Task: estimate the one-shot HSE06 on r2SCAN+rVV10 orbitals and geometries result for a free-standing (-111) film of 6 cation layers cut from monoclinic (P21/c) HfO2 (bare, doped with 1 Zr for Hf per 44 Å² cell, dopants in the second cation layer) (remark: the same calculation in r2SCAN+rVV10 missed its lab check).
Answer: segregation energy from the film's middle (negative if favorable) 0.001 eV per Zr